Computed values

According to r2SCAN, orthorhombic hafnium dioxide [Pbcn, #60] has a density of 9.51 g/cm³ and a cohesive energy of 7.79 eV/atom. In experiments on HfO2 (monoclinic, P21/c), the cohesive energy is 7.6959 eV per atom (0 K). In experiments on HfO2 (tetragonal, P42/nmc), the density is 10 g/cm³.
According to r2SCAN, NaTeOF5 [P1] has a density of 3.63 g/cm³, an energy above competing phases of 17 meV/atom and a cohesive energy of 3.51 eV/atom.